DFT results

Formula; Space group; Case; Method; Remark; Result
Ag2Cd3P10; R3m, no. 160; H interstitial, in the growth that favours it most; r2SCAN with HSE06 band edges; -; "ΔE_f(q = +1) with the Fermi energy at the VBM 0.78 eV; ΔE_f(q = -1) with the Fermi energy at the VBM 2.91 eV"
ZnAlAsSe; R3m, no. 160; missing As atom, in the growth that favours it most; r2SCAN with HSE06 band edges; further charges may be stable; ΔE_f(q = -3) with the Fermi energy at the VBM 9.25 eV
GeSb4S7; P21/m, no. 11; native Sb interstitial, in the growth that favours it most; r2SCAN+rVV10 with HSE06 band edges; further charges may be stable; ΔE_f(q = -3) with the Fermi energy at the VBM 6.20 eV
GeNb2Te4; P21/c, no. 14; substitutional F on the Te site, site 4e at 0.44 0.24 0.12, in the growth that favours it most; r2SCAN+rVV10 with HSE06 band edges; -; "ΔE_f(q = +1) with the Fermi energy at the VBM 1.93 eV; ΔE_f(q = 0) with the Fermi energy at the VBM 1.78 eV; ΔE_f(q = -1) with the Fermi energy at the VBM 1.91 eV"
Ba2CaTe3; P-3m1, no. 164; missing Te atom, site 2d at 1/3 2/3 0.86, in the growth that favours it most; r2SCAN+rVV10 with HSE06 band edges; further charges may be stable; "ΔE_f(q = +2) with the Fermi energy at the VBM -2.44 eV; ΔE_f(q = +1) with the Fermi energy at the VBM -1.35 eV; ΔE_f(q = 0) with the Fermi energy at the VBM 0.76 eV"
zinc-blende GeSi; -; Al interstitial, in the growth that favours it most; r2SCAN with HSE06 band edges; -; "ΔE_f(q = +3) with the Fermi energy at the VBM 3.33 eV; ΔE_f(q = +2) with the Fermi energy at the VBM 2.65 eV; ΔE_f(q = +1) with the Fermi energy at the VBM 2.47 eV; ΔE_f(q = 0) with the Fermi energy at the VBM 3.55 eV"
AgIn2SbTe2; Cmc21; Sr on Ag's site, in the growth that favours it most; r2SCAN+rVV10 with HSE06 band edges; -; "ΔE_f(q = +1) with the Fermi energy at the VBM 1.37 eV; ΔE_f(q = 0) with the Fermi energy at the VBM 1.84 eV; ΔE_f(q = -1) with the Fermi energy at the VBM 2.66 eV"
t-BaSnF4; -; H interstitial, in the growth that favours it most; r2SCAN+rVV10 with HSE06 band edges; -; "ΔE_f(q = +1) with the Fermi energy at the VBM -0.92 eV; ΔE_f(q = 0) with the Fermi energy at the VBM 2.67 eV; ΔE_f(q = -1) with the Fermi energy at the VBM 4.41 eV"
CaAgBi; P63mc, no. 186; native Ag interstitial, in the growth that favours it most; r2SCAN+rVV10 with HSE06 band edges; -; "ΔE_f(q = +1) with the Fermi energy at the VBM 1.38 eV; ΔE_f(q = 0) with the Fermi energy at the VBM 1.51 eV"
Cs2LiScCl6; R-3m; Cs vacancy, site 6c at 0 0 0.29, in the growth that favours it most; r2SCAN+rVV10 with HSE06 band edges; further charges may be stable; "ΔE_f(q = 0) with the Fermi energy at the VBM 1.85 eV; ΔE_f(q = -1) with the Fermi energy at the VBM 3.14 eV"
BaTeS3; Pnma, no. 62; substitutional K on the Ba site, in the growth that favours it most; r2SCAN+rVV10 with HSE06 band edges; -; ΔE_f(q = -1) with the Fermi energy at the VBM 1.16 eV
orthorhombic perovskite YScO3; -; substitutional Tm on the Y site, in the growth that favours it most; r2SCAN with HSE06 band edges; further charges may be stable; ΔE_f(q = 0) with the Fermi energy at the VBM 0.20 eV